Simulation summary

Q: What does HSE06 give for AlO4Ru in P21/c?
A: The net spin moment is 0.00 μB/atom.

Task: estimate the r2SCAN result for the (101) surface plane of ordered Hf0.5Ti2.5C2 in C2/m.
Answer: surface energy σ 2.20 J/m2

Q: What does PBEsol give for La2P3Pd6 in P-62m?
A: The shear modulus is 53 GPa and the Young's modulus E is 141 GPa.

Task: estimate the HSE06 result for Al3O7P in R3m.
Answer: formation energy from the elements -2.92 eV per atom

Task: estimate the r2SCAN result for CsGaP in Immm.
Answer: shear modulus 13 GPa and Young's modulus E 33 GPa

Task: estimate the r2SCAN result for the (102) surface plane of InSn3Y2 in Amm2.
Answer: surface energy σ 0.86 J/m2

Q: What does r2SCAN+rVV10 give for AgHg7In32Se24 in P1?
A: The net spin moment is 0.00 μB/atom.

Q: What does r2SCAN+rVV10 give for MgGeTeO6 in P312?
A: The shear modulus is 82 GPa and the Young's modulus E is 207 GPa.

Task: estimate the HSE06 with spin-orbit coupling where it matters, averaged at 300 K, over all directions result for ordered BeSn0.5Si0.5As2 in I-4.
Answer: HSE06 mean hole effective mass mh* 0.32 m_0

Task: estimate the derived from HSE06, and from the study of doping limits (r2SCAN+rVV10, against HSE06's band edges) result for Cd3ZnTe4 in I-42m.
Answer: width of the Fermi-level window between the doping limits 2.14 eV

Task: estimate the r2SCAN+U result for FeTi2O5 (iron dititanate) in C2/c.
Answer: net spin moment 0.00 μB/atom

Q: What does r2SCAN+rVV10 give for ordered Mg0.75Zn0.25Te in P-43m?
A: The effective static dielectric constant seen by a point charge is 8.0.

Task: estimate the r2SCAN result for Hg3Ti5 in P4/mmm.
Answer: shear modulus 42 GPa and Young's modulus E 113 GPa

Q: What does r2SCAN give for Cu2S2SeSn in Cmc21?
A: The crystallographic density Dx is 5.12 g/cm^3, the formation energy ΔEcp relative to the most competing phases is 31 meV per atom and the cohesive energy Ec is 3.62 eV per atom.

Task: estimate the optB86b-vdW result for Sr2PdGa in R3m.
Answer: crystallographic density Dx 4.43 g/cm^3, formation energy ΔEcp relative to the most competing phases 37 meV per atom and DOS at EF 0.88 per eV per atom

Task: estimate the r2SCAN+rVV10 result for the (110) surface plane of Ag2MgS4Si in Pc.
Answer: surface energy σ 0.51 J/m2